Simulation summary

gas-phase dissociative electron attachment e⁻ + Rh(hfac)(CO)2 → Rh(CO)2 + hfac⁻, hfac: hexafluoroacetylacetonato
functional: r2SCAN-D4//ωB97X-D3(BJ)
remark: not checked against measurements
reaction threshold energy from thermochemistry at 0 K: 0.47 eV

gas-phase ion-pair formation e⁻ + Cu(CO)2 → Cu(CO)⁻ (as loosely held pieces) + CO⁺ + e⁻
functional: ωB97M-V//ωB97X-D3(BJ)
remark: not checked against measurements; a ground state's spin is unsure
reaction threshold energy from thermochemistry at 0 K: 14.39 eV

dissociative electron attachment to gas-phase GeFCl2 yielding GeFCl⁻ + Cl
functional: CCSD(T)//ωB97X-D3(BJ)
remark: not checked against measurements
reaction threshold energy from thermochemistry at 0 K: 0.65 eV

TiCl(g) + e⁻ → Ti(g) + Cl⁻(g)
functional: PBE0-D3(BJ)//ωB97X-D3(BJ)
remark: not checked against measurements; a ground state's spin is unsure
reaction threshold energy from thermochemistry at 0 K: 1.18 eV

gas-phase dissociative ionization e⁻ + Mo(NtBu)H2 → Mo(NtBu)H⁺ + H + 2 e⁻
functional: r2SCAN-D4//ωB97X-D3(BJ)
remark: not checked against measurements
reaction threshold energy from thermochemistry at 0 K: 9.20 eV

dissociative electron attachment to gas-phase IrOCl yielding IrCl⁻ + O
functional: r2SCAN-D4//ωB97X-D3(BJ)
remark: not checked against measurements; a ground state's spin is unsure
reaction threshold energy from thermochemistry at 0 K: 3.60 eV

gas-phase electron-impact dissociative ionization e + RuF3 → RuF2⁺ + F + 2e
functional: ωB97M-V//ωB97X-D3(BJ)
remark: not checked against measurements
reaction threshold energy from thermochemistry at 0 K: 13.48 eV

gas-phase dissociative ionization e⁻ + CrMe2 → CrMe⁺ + CH3 + 2 e⁻
functional: B2GP-PLYP-D3(BJ)//ωB97X-D3(BJ)
remark: not checked against measurements
reaction threshold energy from thermochemistry at 0 K: 9.15 eV

gas-phase dissociative electron attachment e⁻ + Zr(vinyl)Cl3 → ZrCl3 + C2H3⁻
functional: ωB97M-V//ωB97X-D3(BJ)
remark: not checked against measurements
reaction threshold energy from thermochemistry at 0 K: 2.69 eV

electron-induced cleavage of a free SnF2(NH2)2 molecule into neutral SnF2(NH2), the NH2⁺ fragment ion and 2 outgoing electrons
functional: CCSD(T)//ωB97X-D3(BJ)
remark: not checked against measurements
reaction threshold energy from thermochemistry at 0 K: 14.31 eV

gas-phase dissociative ionization e⁻ + MoO2(OMe)2 → MoO2(OMe) + OCH3⁺ (rearranged) + 2 e⁻
functional: ωB97M-V//ωB97X-D3(BJ)
remark: not checked against measurements
reaction threshold energy from thermochemistry at 0 K: 11.19 eV

Ti(SH)2⁺ + SH⁻ channel in the electron-impact ion-pair dissociation of gas-phase Ti(SH)3
functional: CCSD(T)//ωB97X-D3(BJ)
remark: not checked against measurements
reaction threshold energy from thermochemistry at 0 K: 8.74 eV

electron-induced dipolar dissociation of gaseous HNiPr2 into H⁻ and rearranged NiPr2⁺, parent molecule: diisopropylamine
functional: B2GP-PLYP-D3(BJ)//ωB97X-D3(BJ)
remark: not checked against measurements
reaction threshold energy from thermochemistry at 0 K: 8.44 eV

the gas-phase ion-pair formation e⁻ + MoFCl4 → MoFCl3⁺ + Cl⁻ + e⁻
functional: B2GP-PLYP-D3(BJ)//ωB97X-D3(BJ)
remark: not checked against measurements
reaction threshold energy from thermochemistry at 0 K: 7.50 eV

F⁻ production by DEA to gas-phase CFBr2 with CBr2 as the neutral fragment
functional: ωB97M-V//ωB97X-D3(BJ)
remark: not checked against measurements
reaction threshold energy from thermochemistry at 0 K: 0.91 eV

gas-phase dissociative ionization e⁻ + GaMeI → GaI⁺ + CH3 + 2 e⁻
functional: CCSD(T)//ωB97X-D3(BJ)
remark: not checked against measurements
reaction threshold energy from thermochemistry at 0 K: 10.00 eV

gas-phase dissociative electron attachment e⁻ + W(NMe2) → W⁻ + NMe2
functional: ωB97M-V//ωB97X-D3(BJ)
remark: not checked against measurements
reaction threshold energy from thermochemistry at 0 K: 2.54 eV

the gas-phase ion-pair formation e⁻ + FeO(OH)2 → FeO(OH)⁺ + OH⁻ + e⁻
functional: ωB97M-V//ωB97X-D3(BJ)
remark: not checked against measurements
reaction threshold energy from thermochemistry at 0 K: 10.85 eV

electron-induced loss of a singly charged oxygen cation from gas-phase RuO2F2 leaving neutral RuOF2 and 2 free electrons
functional: CCSD(T)//ωB97X-D3(BJ)
remark: not checked against measurements; some of this molecule's thresholds have a large triples correction
reaction threshold energy from thermochemistry at 0 K: 17.19 eV

gas-phase dissociative ionization e⁻ + V(OMe)2 → V(OMe) + OCH3⁺ (rearranged) + 2 e⁻
functional: B2GP-PLYP-D3(BJ)//ωB97X-D3(BJ)
remark: not checked against measurements
reaction threshold energy from thermochemistry at 0 K: 12.12 eV

dissociative electron attachment to gas-phase GaOBr yielding GaO⁻ + Br
functional: r2SCAN-D4//ωB97X-D3(BJ)
remark: not checked against measurements
reaction threshold energy from thermochemistry at 0 K: 0.75 eV

gas-phase electron-impact dissociative ionization e + CrOF4 → CrOF3⁺ + F + 2e
functional: r2SCAN-D4//ωB97X-D3(BJ)
remark: not checked against measurements
reaction threshold energy from thermochemistry at 0 K: 13.17 eV

gas-phase dissociative ionization e⁻ + GaMe(Me-amd) → Ga(Me-amd)⁺ + CH3 + 2 e⁻, Me-amd: N,N'-dimethylacetamidinato
functional: B2GP-PLYP-D3(BJ)//ωB97X-D3(BJ)
remark: not checked against measurements
reaction threshold energy from thermochemistry at 0 K: 8.50 eV

gas-phase dissociative ionization e⁻ + TaF5(PMe3) → TaF4(PMe3) + F⁺ + 2 e⁻
functional: r2SCAN-D4//ωB97X-D3(BJ)
remark: not checked against measurements
reaction threshold energy from thermochemistry at 0 K: 23.85 eV